Formula  Symmetry  System  Method  Remark  Result
BaAg2SnS3Se  P1  Hg-for-Ag substitution (site 2 of 2), site fraction 1/8  PET-OMat-S (machine-learned potential)  -  substitution energy 0.57 eV
HfCuAl5  P4/mmm  Mn-for-Cu substitution, site fraction 1/4  HSEsol  -  density of states within about 0.4 eV of the Fermi level 0.273 states/eV per atom
Ga2SeS  Cm  -  PET-MAD-S 1.6+D3(BJ) (machine-learned potential)  -  bulk modulus 34 GPa
InNbO4  P2/c  Cu-for-In substitution, 25% Cu doping  HSE06 hybrid DFT  -  calculated widest gap near the Fermi level 2.411 eV; calculated gap between filled and empty levels 1.973 eV; net spin moment of the cell 2 μB; largest spin moment on one atom 1.112 μB
zircon-type ScVO4  -  Nb-for-vanadium substitution, site fraction 1/6  r²SCAN+SOC  doubtful: it includes the strain energy of another functional's geometry  substitution energy -0.15 eV
Ti4In3(0001) surface  P6_3/m  11.8 Å slab  DFT (PBEsol)  -  calculated band gap 0.00 eV
RbCuFCl2(100) surface  I4/mcm  7.3 Å slab  r2SCAN meta-GGA  -  surface energy 0.24 J/m2
InAl5Sb6  Pm  neutral vacancy on the Sb sublattice (site 2 of 6), 24-atom cell, chemical potentials of the pure elements  HSE06 hybrid DFT  doubtful: it includes the strain energy of another functional's geometry  formation energy 3.45 eV
AgCu3  P4/nmm  (101) surface, 8.0 Å film  DFT-LDA  -  density of states within about 0.2 eV of the Fermi level 0.327 states/eV per atom
CuNiCo6Al4  I4/mmm  -  PBEsol+SOC  -  net magnetic moment 0.25 μB/atom
Ga6Al2As7Sb  Cm  -  GW (G0W0@r²SCAN)  -  calculated band gap 1.40 eV
Cu2ScAlSe4  Fmm2  -  PET-MAD-S 1.6 (machine-learned potential)  -  volume 22.8 Å³/atom
Nb5Mn4Ru  P4/mmm  (110) surface, 8.6 Å film  HISS  -  calculated band gap 0.00 eV
MgZn3SSe3(010) surface  Cm  10.0 Å slab  r²SCAN+D4  -  ionization energy 6.19 eV
Cs3IrH6(110) surface  Fm-3m  9.5 Å slab  TM  -  electron affinity 1.66 eV
ScNi5Ga7  C2  neutral Sc antisite on the Ga site (next to 5 Ga, 5 Ni and 2 Sc), 26-atom simulation cell  OFR2  -  density of states within about 0.4 eV of the Fermi level 0.509 states/eV per atom
Rb2WClBr5  I4mm  -  optB88-vdW  doubtful: it includes the strain energy of another functional's geometry  formation energy -1.40 eV/atom
Ni2PTe2  P63/mmc  sheet, 1 layer  r²SCAN+D3(BJ)  -  cleavage energy 0.46 J/m2
NbS2Br2  C2/m  two-dimensional (2D) nanosheet, 3 ML  r²SCAN+D3(BJ)  -  electron affinity 4.09 eV
Al7P3As4  R3m  neutral vacancy on the Al sublattice (site 5 of 7), 42-atom simulation cell  rev-vdW-DF2  doubtful: the moment doesn't fit the electron count, so bands are partly filled on this k-mesh  net spin moment of the cell 1.512 μB; largest spin moment on one atom 0.224 μB
BaSbAs  P3m1  Ni-for-As substitution, site fraction 1/9  rVV10  doubtful: it includes the strain energy of another functional's geometry  substitution energy 0.43 eV
ScMnGe  P4/nmm  (001) surface, 20.2 Å film  PET-OMat-S (machine-learned potential)  -  surface energy 0.72 J/m2
NbPd3  P6_3/mmc  -  r2SCAN meta-GGA  -  formation energy -0.42 eV/atom
In4AlP4Sb(010) surface  Imm2  8.4 Å slab  DFT-LDA  doubtful: it includes the strain energy of another functional's geometry  surface energy 0.72 J/m2
NiTa2S6  C2/m  -  HSE12s  doubtful  calculated band gap 0.39 eV
BaMg2Si2(100) surface  I4/mmm  11.5 Å slab  HSEsol  doubtful: it includes the strain energy of another functional's geometry  surface energy 1.01 J/m2
Hf2ZrTiS8  Pm  -  HSE06+D3  -  calculated band gap 1.43 eV
Cu2Al2S3Te  C2  As-for-Te substitution, site fraction 1/4  r2SCAN meta-GGA  -  lattice constant a 11.99 Å; lattice constant b 5.461 Å; lattice constant c 5.459 Å; mean distance from the doped site to its 4 nearest neighbours 2.383 Å; change in volume per atom -1.303 %
LaPt2Au2  Immm  -  PET-MAD-S 1.6 (machine-learned potential)  doubtful: it relaxed to a cell whose proportions differ from the given one's by over 8%  formation energy -0.62 eV/atom
PtTa2S4Se2  -  P-for-Se substitution in a sheet, site fraction 1/10  r2SCAN meta-GGA  -  density of states within about 0.4 eV of the Fermi level 0.128 states/eV per atom
TaCu5(110) surface  P4/mmm  3.8 Å slab  r²SCAN+D3(BJ)-ATM+SOC  -  density of states within about 0.2 eV of the Fermi level 0.661 states/eV per atom
TiNb2Ru3(110) surface  P4/mmm  6.4 Å slab  HSE06 hybrid DFT  -  work function 4.57 eV